Computed values

| compound | space group | case | method | remark | result |
|---|---|---|---|---|---|
| epsilon-Fe | - | +0.75% shear strain between [0001] and [1-100] | MEAM (force field) | - | softest optical mode frequency at q = 0 (negative if unstable) 127.1 1/cm |
| InAgAu4 | No. 12 | -0.8% uniaxial strain along [001] | HSE06 | without LO-TO splitting | top zone-centre optical mode 152 1/cm |
| Pb3S2Se | No. 71 | - | LDA | - | bulk modulus B0 63 GPa |
| Ti3Fe2Zn | P4/mmm | at 5 GPa | HSE06 | - | V/N 13.1 Å3/atom |